reaction TiI* + H* → Ti* + HI* on Si-terminated TiSi(210) (axes b < c < a) / r2SCAN+rVV10//rev-vdW-DF2 (remark: the same calculation in rev-vdW-DF2 missed its lab check; probably too high; no saddle, and the path may rise further) / peak energy of the proposed reaction pathway with respect to the separately adsorbed reactants: 2.50 eV
w-GaN:Y with Y at 33.3% of cation sites, (0001) film, +3% biaxial strain, one Ga32Y16N48 SQS, lowest-barrier unconstrained switching path found, 48 f.u. / LDA (remark: not checked against measurements) / ferroelectric switching energy barrier: 49.1 meV per formula unit
monoclinic Hf0.5Zr0.5O2, space group P21/c, with Sn substituted on 6.25% of the cation sublattice, polar-phase (001) in-plane lattice, ε∥ = 0%, this phase in its lowest-energy epitaxial orientation, single quasirandom Hf15Zr15Sn2O64 supercell / r2SCAN+rVV10 / effective coordination number of O: 3.4 / mean bond length around O: 2.133 Å
gas-phase dissociation Si(vinyl)Cl2 → SiCl2 + C2H3 / r2SCAN-D4//ωB97X-D3(BJ) (remark: not checked against measurements) / bond dissociation energy (BDE) at 0 K: 2.47 eV